Computed values

rhombohedral Be₂Cd₂HgS₅ (space group R3m, #160) / PET-OMat-S+D3(BJ) (machine-learned potential) / E_f: -0.62 eV atom⁻¹
tetragonal PbCdSn₂Sb₄ (space group I4̄, #82) / HSE06 / volume per atom: 37.9 Å3/atom